compound & symmetry & case & method & remark & result \\
\hline
CuHfNS & R-3m & (11-20) surface, 9.0 Å film & LDA & doubtful: it includes the strain energy of another functional's geometry & surface energy γ 1.42 J m-2 \\
zirconium molybdenum carbide (Zr$_{2}$Mo$_{2}$C$_{3}$) & R3m & (11-20) face, t$_{film}$ = 7.9 Å & r2SCAN+SOC & - & mean density of states in a window of roughly ±0.2 eV centred on E$_{F}$ 0.599 states/eV per atom \\
In$_{5}$As$_{3}$Sb$_{2}$ & C2/m & neutral Sb monovacancy, supercell size: 30 atoms & LDA & - & mean density of states in a window of roughly ±0.4 eV centred on E$_{F}$ 0.470 states/eV per atom \\
barium strontium platinum oxide (BaSrPtO$_{3}$) & C2/m & (100) face, t$_{film}$ = 19.4 Å & AM05 & - & CBM depth below vacuum 1.32 eV \\
lanthanum palladium antimonide (LaPd$_{2}$Sb$_{2}$) & Cmme & Y on the La site, 1 out of 6 & rev-vdW-DF2 & doubtful: it includes the strain energy of another functional's geometry & energy of substitution 0.93 eV \\
gold silicide (Au$_{4}$Si) & C222$_{1}$ & (001) face, t$_{film}$ = 11.7 Å & HSE12s & - & vacuum work function 4.92 eV \\
Zr$_{2}$Pd$_{9}$Cu intermetallic & P4/mmm & neutral Zr monovacancy, supercell size: 24 atoms & rMS-RPBEl & - & mean density of states in a window of roughly ±0.4 eV centred on E$_{F}$ 0.886 states/eV per atom \\
Hf$_{3}$Co intermetallic & Cmcm & - & r2SCAN-L & - & mean density of states in a window of roughly ±0.4 eV centred on E$_{F}$ 1.175 states/eV per atom \\
titanium chromium copper telluride (Ti$_{3}$CrCuTe$_{8}$) & R3m & - & r²SCAN & - & ΔH$_{f}$ -0.66 eV atom⁻¹ \\
Rh$_{2}$Co$_{3}$ intermetallic & P-6m2 & - & GGA-PBEsol & - & unit-cell parameter a 2.589 angstrom; lattice parameter c 20.43 angstrom \\
Ta2WCo9 & - & (0001) film, about 12 Å thick ({111} on the underlying cubic axes), with Rh for the outermost Co & r²SCAN & - & vacuum work function 5.21 eV \\
yttrium rhodium silicide (YRh$_{4}$Si$_{2}$) & P4$_{2}$/mnm & Ga on the Si site, 1 out of 8 & GGA-PBEsol & - & energy of substitution 1.04 eV \\
Cu$_{2}$ZnAl$_{2}$ intermetallic & Pmmn & (100) face, t$_{film}$ = 6.1 Å & HSE06 & doubtful: it includes the strain energy of another functional's geometry & surface energy γ 1.26 J m-2 \\
In4GaP4As & I-4m2 & (100) surface, 4.1 Å film & HSE06 & - & calculated smallest direct gap 2.001 eV \\
Sc$_{3}$FeGa$_{3}$Sn$_{2}$ intermetallic & P-62m & - & r2SCAN+rVV10 & - & mean density of states in a window of roughly ±0.2 eV centred on E$_{F}$ 0.200 states/eV per atom \\
MgAg$_{8}$Sn$_{2}$ intermetallic & C2/m & (110) face, t$_{film}$ = 3.9 Å & HSE06 & - & vacuum work function 4.41 eV \\